La2ScTaO7 in No. 74, Sn_Sc, 1 in every 4 substituted by DD-r2SCANH => calculated gap between filled and empty levels 0.000 eV, net spin moment of the cell 1 μB, largest spin moment on one atom 0.133 μB
CsCuZnSe2 in No. 67 by optB88-vdW (remark: doubtful: it includes the strain energy of another functional's geometry) => formation energy -0.77 eV per atom
Sr2Pd3Ge in No. 166, Vac_Sr (q = 0), calculated in a cell of 24 atoms by optB88-vdW => density of states within about 0.4 eV of the Fermi level 0.378 states/eV per atom
Ti4WMn5 in P4/mmm by GGA-PBEsol => calculated band gap 0.00 eV
TiMn2Sb(1 1 0) surface in No. 225, thickness t = 4.2 Å by GGA-PBEsol (remark: doubtful) => work function 4.05 eV
AuAg6In2 in No. 12, Vac_In (q = 0), calculated in a cell of 36 atoms by GGA-PBEsol => density of states within about 0.4 eV of the Fermi level 0.289 states/eV per atom
IrNi3CuAl5(1 1 0) surface in No. 99, thickness t = 4.1 Å by r²SCAN => work function 4.83 eV
NiSnSb in No. 166, Bi_Sb, 1 in every 8 substituted by HSE => density of states within about 0.4 eV of the Fermi level 0.393 states/eV per atom